r²SCAN run on an O vacancy with added H near the interface of amorphous La2O3 on amorphous SiO2, 0.5 Å into the amorphous La2O3 from interface 1 (remark: one site in one model; not checked against measurements) finished: E_b(H) at constant q = +1 (vs. free H atom, E_b > 0 means bound) = 3.83 eV, binding energy with respect to atomic H (positive = exothermic binding) at E_F = E_V + E_g/2 of amorphous La2O3 = 3.56 eV
r2SCAN+rVV10 run on clean InN(11-20), reaction Al(CH3)3(g) → Al(CH3)2* + CH3* (dissociative adsorption; Al(CH3)2 goes to the N atom and CH3 to the In atom) at two bonded surface atoms (bare In and bare N), 1.40 nm² cell (remark: the saddle covers only part of the step; the saddle may be that of another motion) finished: d(Al–N) at the TS (bond formed) = 1.90 Å, d(C–In) at the TS (bond formed) = 2.70 Å, transition-state interatomic distance of the Al–C bond broken in the reaction = 2.05 Å, lower bound on the imaginary frequency of the transition state = 44 cm-1
r2SCAN on PBEsol geometries run on Al3Sc (Pm-3m), randomly placed Ga atoms on Al sites, 5.8 per 100 lattice sites, or 8% of the Al sites finished: approximate relative contribution of scandium to the PDOS at E_F = 69 %, approximate relative contribution of aluminum to the PDOS at E_F = 24 %, approximate relative contribution of gallium to the PDOS at E_F = 7 %
r²SCAN run on TiSi (Pnma), Cu migration by the vacancy mechanism, on Ti's site, paired with a vacancy of Ti, axes b < c < a (remark: not checked against measurements) finished: solute–vacancy binding energy (positive = attractive) = 0.30 eV
r2SCAN on HSE06 geometries run on alpha-quartz silica (P3_221), complex of substitutional Hf on the Si site and substitutional Sn on the Si site, charge +1, spin 1/2, about C1 symmetry, nucleus: O with 1 Si at 1.61 Å and 1 Hf at 1.89 Å, 2.54 Å from the atom with the most spin finished: eQV_zz/h at the ¹⁷O nucleus = -2.47 MHz, spin-up minus spin-down electron count in the atom's Voronoi cell = 0.052 electrons
r²SCAN run on additional C atom in a-Ti35Al15N50, ensemble average over cells, no zero-point contribution (remark: not checked against measurements; a most stable site has a host atom moved to another place, and a lower one may have been missed; a site's energy may be too low, if the glass itself settled; the glass itself settled at a site, which makes this unsure; a learned potential made the glass) finished: solution energy per atom at the lowest-energy site, referenced to diamond = -0.65 eV
GGA-PBEsol run on uncovered (0001) face of ruthenium, band of the Pt-C stretch of CH3 bonded to Pt (mixed with the skeletal bend at C bonded to three C and Pt; skeletal bend at CH bonded to two C, Pt and Ru; one mode per cell) at the reacting site after the step Pt(MeCp)Me3 → C9H15Pt* + H* (Pt(MeCp)Me3 dissociates at a C-H bond of the ring's methyl), supercell cross-section 1.0 nm² (remark: the product may have lower forms) finished: mean length of the bonds involved in the stretch = 2.035 Å
r²SCAN run on HfZrO4 (HZO) (Pc), complex of substitutional C on the O site and substitutional Mg on the Hf site, polar orthorhombic phase, alternating Hf/Zr (001) layers, charge state -2, O site coordinated by 2 Hf (2.04–2.14 Å) and 1 Zr (2.17 Å) (remark: such values missed their lab check) finished: initial-state O 1s BE shift vs. pristine bulk (one atom, 1.4 Å from defect center) = 0.70 eV, initial-state O 1s BE shift vs. pristine bulk (one atom, 2.3 Å from defect center) = -0.79 eV, initial-state O 1s BE shift vs. pristine bulk (one atom, 2.4 Å from defect center) = -0.69 eV, initial-state O 1s BE shift vs. pristine bulk (one atom, 2.7 Å from defect center) = -0.60 eV, initial-state O 1s BE shift vs. pristine bulk (one atom, 2.9 Å from defect center) = -0.59 eV, initial-state O 1s BE shift vs. pristine bulk (one atom, 3.0 Å from defect center) = -0.69 eV